DFT results

strontium hafnium zirconium oxide Sr2HfZrO6 (P4/mcc, tetragonal) | PBE | energy relative to the I4/m ordering: 0.103 meV per atom
Sr2ZrTiO6 (P4/mcc) | HSE03 (remark: doubtful: it includes the strain energy of another functional's geometry) | energy relative to the I4/m ordering: 14.41 meV per atom
strontium titanium tin oxide Sr2TiSnO6 (P4/mbm, tetragonal) | PBE (remark: doubtful: it includes the strain energy of another functional's geometry) | energy relative to the I4/m ordering: -5.165 meV per atom